{"compound": "WRuIrCu", "space_group": "Pmmm, orthorhombic", "method": "DFT (r2SCAN)", "density of electronic states g(E) within roughly 0.2 eV on either side of the Fermi level [states/eV per atom]": 0.534, "average Fermi velocity [10⁵ m/s]": 3.708, "ħω_p (directional average) [eV]": 4.090, "⟨ρλ⟩ (orientational average) [10⁻¹⁶ Ω m²]": 15.22}
{"compound": "TiTaInC", "space_group": "P6_3mc, hexagonal", "method": "LAK", "density of electronic states g(E) within roughly 0.2 eV on either side of the Fermi level [states/eV per atom]": 0.337}
{"compound": "V2Co3", "space_group": "I4/mmm", "method": "LDA (VWN)", "density of electronic states g(E) within roughly 0.2 eV on either side of the Fermi level [states/eV per atom]": 1.048, "electron spin polarization in an energy window around EF [%]": -19.07, "highest spin magnetic moment among all atomic sites [Bohr magnetons]": 1.083}
{"compound": "AlBNP", "space_group": "Pmm2", "system": "+1.2% uniaxial strain along [001]", "method": "DFT (LDA)", "density of electronic states g(E) within roughly 0.2 eV on either side of the Fermi level [states/eV per atom]": 0.170, "average Fermi velocity [10⁵ m/s]": 8.374, "strain energy Es [meV/atom]": 1.040, "uniaxial stress (tension positive) [GPa]": 2.463}
{"compound": "NbPt", "space_group": "Pmma, orthorhombic", "system": "[001] axis strained uniaxially by -1.6%", "method": "SG4", "density of electronic states g(E) within roughly 0.2 eV on either side of the Fermi level [states/eV per atom]": 0.811, "average Fermi velocity [10⁵ m/s]": 4.232, "strain energy Es [meV/atom]": 4.665, "uniaxial stress (tension positive) [GPa]": -5.833}
{"compound": "La3SeS2", "space_group": "P-3m1, trigonal", "system": "in the Y3SeS2 lattice", "method": "hybrid DFT (HSE06)", "density of electronic states g(E) within roughly 0.2 eV on either side of the Fermi level [states/eV per atom]": 0.390}
{"compound": "PtCu2Al", "space_group": "P2/m, monoclinic", "method": "r²SCAN-L", "density of electronic states g(E) within roughly 0.2 eV on either side of the Fermi level [states/eV per atom]": 0.338, "average Fermi velocity [10⁵ m/s]": 6.562}
{"compound": "Cr2Mn", "space_group": "Cmcm", "method": "r²SCAN+rVV10", "density of electronic states g(E) within roughly 0.2 eV on either side of the Fermi level [states/eV per atom]": 1.072}
{"compound": "Pd3Ag", "space_group": "Pm-3m, cubic", "system": "ε_biax = -2.25% in the (001) plane, all other strains zero", "method": "MN12-SX", "density of electronic states g(E) within roughly 0.2 eV on either side of the Fermi level [states/eV per atom]": 0.555}
{"compound": "RhPdAs", "space_group": "F-43m, cubic", "system": "in the RhNiAs lattice", "method": "DFT (r2SCAN)", "density of electronic states g(E) within roughly 0.2 eV on either side of the Fermi level [states/eV per atom]": 0.506, "average Fermi velocity [10⁵ m/s]": 4.841, "ħω_p (directional average) [eV]": 5.661, "⟨ρλ⟩ (orientational average) [10⁻¹⁶ Ω m²]": 11.45}
{"compound": "ZrNiCu4", "space_group": "F-43m, cubic", "system": "in the ZrAuCu4 lattice", "method": "DFT-PBEsol", "density of electronic states g(E) within roughly 0.2 eV on either side of the Fermi level [states/eV per atom]": 0.466}
{"compound": "MoVW2", "space_group": "F-43m", "method": "HSEsol", "density of electronic states g(E) within roughly 0.2 eV on either side of the Fermi level [states/eV per atom]": 0.331, "average Fermi velocity [10⁵ m/s]": 8.602}
{"compound": "Rb2CrCl4", "space_group": "I4/mmm", "method": "DFT-PBEsol", "density of electronic states g(E) within roughly 0.2 eV on either side of the Fermi level [states/eV per atom]": 0.126, "electron spin polarization in an energy window around EF [%]": 100, "highest spin magnetic moment among all atomic sites [Bohr magnetons]": 3.530, "experiment": "ordered moment = 3.8 μB (K2NiF4 type, for Cr, 4.3 K, neutron scattering)"}
{"compound": "Sr3ZnGa3Si2", "space_group": "P-62m, hexagonal", "method": "DFT (r2SCAN)", "density of electronic states g(E) within roughly 0.2 eV on either side of the Fermi level [states/eV per atom]": 0.279}
{"compound": "PtCo2Al", "space_group": "I-4m2, tetragonal", "method": "DFT-PBEsol", "density of electronic states g(E) within roughly 0.2 eV on either side of the Fermi level [states/eV per atom]": 1.041, "average Fermi velocity [10⁵ m/s]": 2.243, "electron spin polarization in an energy window around EF [%]": -63.11, "Hill shear modulus [GPa]": 75.21, "Hill-averaged Young's modulus [GPa]": 201.9, "single-crystal elastic constant C11 [GPa]": 269.4}
{"compound": "Ca4Pd4ZnHg", "space_group": "C2/m, monoclinic", "method": "HSEsol+SOC", "density of electronic states g(E) within roughly 0.2 eV on either side of the Fermi level [states/eV per atom]": 0.331}
{"compound": "V5Pd", "space_group": "Cmmm, orthorhombic", "system": "[001] axis strained uniaxially by -0.75%", "method": "hybrid DFT (HSE06)", "density of electronic states g(E) within roughly 0.2 eV on either side of the Fermi level [states/eV per atom]": 0.592}
{"compound": "MgIr4Zn2Ga", "space_group": "P4/mmm, tetragonal", "method": "BLYP", "density of electronic states g(E) within roughly 0.2 eV on either side of the Fermi level [states/eV per atom]": 0.564}
{"compound": "Nb4B2SnTe", "space_group": "P-6m2, hexagonal", "system": "[11-20] axis strained uniaxially by -2.4%", "method": "DFT-PBEsol", "density of electronic states g(E) within roughly 0.2 eV on either side of the Fermi level [states/eV per atom]": 0.432, "strain energy Es [meV/atom]": 5.196, "uniaxial stress (tension positive) [GPa]": -4.647}
{"compound": "BaNi2Si", "space_group": "Pmmn", "method": "r²SCAN+rVV10", "density of electronic states g(E) within roughly 0.2 eV on either side of the Fermi level [states/eV per atom]": 0.440}
{"compound": "Y3AlN", "space_group": "Pm-3m, cubic", "system": "-0.8% biaxial strain parallel to (111)", "method": "hybrid DFT (HSE06)", "density of electronic states g(E) within roughly 0.2 eV on either side of the Fermi level [states/eV per atom]": 0.346, "strain energy Es [meV/atom]": 1.862, "avg. in-plane stress (+ = tension) [GPa]": -1.760}
{"compound": "face-centered cubic Pt", "system": "[001] axis strained uniaxially by +2%", "method": "OFR2", "density of electronic states g(E) within roughly 0.2 eV on either side of the Fermi level [states/eV per atom]": 1.795, "average Fermi velocity [10⁵ m/s]": 4.252, "ħω_p (directional average) [eV]": 8.807, "ωp (basal plane) [eV]": 8.819, "free-carrier plasma energy in the c direction [eV]": 8.785, "⟨ρλ⟩ (orientational average) [10⁻¹⁶ Ω m²]": 3.543, "experiment": "unstrained Pt (Fm-3m): plasma energy = 5.1 eV; unstrained Pt (fcc, Fm-3m): plasma energy = 5.15 eV (optical)"}
{"compound": "ScPdNiGa", "space_group": "F-43m, cubic", "method": "DFT (r2SCAN)", "density of electronic states g(E) within roughly 0.2 eV on either side of the Fermi level [states/eV per atom]": 0.528, "average Fermi velocity [10⁵ m/s]": 5.630, "Hill shear modulus [GPa]": 36.97, "Hill-averaged Young's modulus [GPa]": 102.2, "single-crystal elastic constant C11 [GPa]": 172.0, "single-crystal elastic constant C12 [GPa]": 129.9}
{"compound": "Sr2CaAl3", "space_group": "P4/mmm, tetragonal", "system": "in the Sr2CaMg3 lattice", "method": "HSE12", "density of electronic states g(E) within roughly 0.2 eV on either side of the Fermi level [states/eV per atom]": 0.579}